We ran HISS on interstitial C near the interface of SiO2 on the polar faces of 4H-SiC (model 3) (3.6 Å into the 4H-SiC from interface 2, the C face, (000-1), of 4H-SiC against SiO2, bonded to 1 C + 3 Si at charge +2, bonded to 1 C + 3 Si at charge -2) (remark: one site in one model; shallow levels aren't counted; includes a wider rearrangement of the stack; its depth differs with its charge) and found that its stable charge state in the p-type limit (EF at the top of the 4H-SiC valence band) is 2 e and its lowest-formation-energy charge state at the 4H-SiC conduction band minimum is -2 e.